Task: estimate the transition-state theory on rev-vdW-DF2//r²SCAN+rVV10 result for the reaction Hf(NEtMe)4 → HfC12H32N4(H)* (in which the surface's O-H bond parts, with what it took from the surface in brackets; Hf(NEtMe)4 = tetrakis(ethylmethylamido)hafnium) at a full inhibitor layer of bis(dimethylamino)dimethylsilane (bound by SiMe2(NMe2)2 + H* → SiC4H12N* + C2H7N; 1.7 per nm²) on amorphous HfO2 with 6.7 OH per nm² (1.19 nm² cell, gas at 10 Pa) (remark: not checked against measurements; a product has no bond to the surface, and might desorb; one patch of a glass that a learned potential made; with estimated vibrations).
Answer: decadic logarithm of the reverse reaction rate constant, k in s⁻¹, at 250 °C 11.7

Q: What does r²SCAN+rVV10 give for the reaction Co(CO)3(NO) → O* + C3CoNO3* at a full inhibitor layer of butanethiol (bound by BuSH → C4H9S* + ½ H2; 5.6 per nm²) on bare TiN(100) (1.78 nm² cell) (remark: not checked against measurements; the inhibitors move aside, over an unknown barrier; the reference layer relaxed to a lower form)?
A: The energy of the adsorbed products relative to the separated reactants is 0.37 eV.

Task: estimate the r²SCAN+rVV10 result for the reaction [C4H9S]* + MoOF4 → F* + [C4H9S]MoOF3* at a full inhibitor layer of butanethiol (bound by BuSH → C4H9S* + ½ H2; 6.1 per nm²) on bare W(110) slab (1.48 nm² cell) (remark: not checked against measurements; from a constrained structure, not a true saddle; the top may be a constrained point on the way into the layer).
Answer: TS energy relative to separated reactants 0.63 eV

Q: What does optB88-vdW//r²SCAN+rVV10 give for the reaction SiH2(NEt2)2 → SiH(NEt2)2* + H* (SiH2(NEt2)2 = bis(diethylamino)silane) at a full inhibitor layer of butanethiol (bound by BuSH → C4H9S* + ½ H2; 5.7 per nm²) on bare Ru(0001) slab (1.57 nm² cell) (remark: not checked against measurements; a surface atom is drawn up, over an unknown barrier; from a constrained structure, not a true saddle; the inhibitors move aside, over an unknown barrier)?
A: The TS energy relative to separated reactants is 5.02 eV and the E_TS − E_IS, with the adsorbed state as initial state (IS) is 5.84 eV.